{"formula": "Na5VO4F2", "sg": "Amm2, #38", "xc": "r²SCAN", "electron mass (along c) [m_e]": 3.4, "electron mass (along b) [m_e]": 4.5, "electron mass (along a) [m_e]": 18}
{"formula": "NaCu3TiS4", "sg": "P-43m, #215", "xc": "r2SCAN shifted to the HSE06 gap", "onset of direct absorption at 10 per μm [eV]": 3.30, "direct absorption at 589 nm [per μm]": 0.00, "efficiency of an ideal solar cell 0.5 μm thick by direct absorption [%]": 2.3}
{"formula": "NaTlPb2Br6", "sg": "R3, #146", "xc": "r2SCAN+rVV10", "formation energy [eV/atom]": -1.1}
{"formula": "Cu2ZnMnTe4", "sg": "I-42m, #121", "xc": "r2SCAN+rVV10", "electrons per atom (filled shells, Cu 3d)": 9.7, "band centre from the Fermi level (filled shells, Cu 3d) [eV]": -2.40, "electrons per atom (filled shells, Zn 3d)": 10, "band centre from the Fermi level (filled shells, Zn 3d) [eV]": -6.88, "electrons per atom (filled shells, Mn 3d)": 5.4, "band centre from the Fermi level (filled shells, Mn 3d) [eV]": -2.99}
{"formula": "Y2PtCu3Ga4", "sg": "P-4m2", "xc": "r²SCAN", "unscreened plasma energy of free electrons [eV]": 5.29, "least unscreened plasma energy over polarisations [eV]": 4.20, "lowest plasmon [eV]": 14.10, "plasmonic quality −ε1/ε2 at 633 nm": 0.88, "sunlight absorbed by an opaque piece [%]": 34, "daylight through a 10 nm film [%]": 39}
{"formula": "Co5Ga6", "sg": "Immm, #71", "xc": "r²SCAN", "resistivity times mean free path along worst axis [×10⁻¹⁶ Ω m²]": 21.6}
{"formula": "C3H10HgI3N", "sg": "P21/c, #14", "xc": "r2SCAN+rVV10 shifted to the HSE06 gap", "refractive index at long wavelengths": 1.92, "electronic permittivity": 3.68, "refractive index at 589 nm": 2.02, "birefringence at long wavelengths": 0.151, "birefringence at 589 nm": 0.212, "Abbe number": 10}
{"formula": "Sr3Ag4Sn4", "sg": "Immm, #71", "xc": "r²SCAN", "interband ε2 (3 eV)": 15, "interband ε2 (5 eV)": 4.9}